Crystal & Space group & Case & Theory & Result \\
\hline
tetragonal MgZn2Se3 & I-4m2 & under biaxial strain of -3% in the (001) plane & r²SCAN & unit cell dimension a 3.943 Å; c 17.93 Å; ρ 4.670 g/cm^3; average nearest-neighbor distance ⟨dNN⟩ 2.459 Å; smallest first-neighbour distance of magnesium 2.536 Å; longest Mg bond length in the first coordination shell 2.536 Å \\
orthorhombic Ga2BN2P & Imm2 & +2% axial strain in the [001] direction & r²SCAN & unit cell dimension a 3.191 Å; cell length b 9.262 Å; c 4.766 Å; ρ 4.933 g/cm^3; average nearest-neighbor distance ⟨dNN⟩ 1.793 Å; smallest first-neighbour distance of phosphorus 1.995 Å \\
rhombohedral InB4NAs4 & R3m & - & r²SCAN & unit cell dimension a 3.414 Å; c 42.16 Å; ρ 5.521 g/cm^3; average nearest-neighbor distance ⟨dNN⟩ 1.974 Å \\
trigonal Ga2AlPSb2 & P3m1 & -0.75% axial strain in the [1-100] direction & r²SCAN & unit cell dimension a 4.171 Å; c 10.32 Å; ρ 4.688 g/cm^3; average nearest-neighbor distance ⟨dNN⟩ 2.504 Å; smallest first-neighbour distance of phosphorus 2.359 Å; longest P bond length in the first coordination shell 2.514 Å \\